* BaCu2O2(001) surface [I41/amd]: r²SCAN surface energy 0.77 J/m2